Calculated properties

r2SCAN+rVV10 predicts that the reaction Ru(C6H6)(chd) → C12H13Ru* + H* (by C-H scission; Ru(C6H6)(chd) = (benzene)(1,3-cyclohexadiene)ruthenium) on amorphous WO3 with 4.1 × 10¹⁴ OH/cm² (model of W native oxide) (A = 1.46 nm² per cell) (remark: one patch of a glass that a learned potential made) has a length of the new H-O bond in the product of 0.97 Å and a length of the new C-W bond in the product of 2.04 Å.
r2SCAN+rVV10 predicts that the reaction O-H* + RuO4 → O* and (RuO4·H)* on OH-terminated a-MoO3 (4.1 OH/nm²) as a model for molybdenum native oxide (A = 1.46 nm² per cell) (remark: one patch of a glass that a learned potential made) has a length of the new H-O bond in the product of 0.98 Å.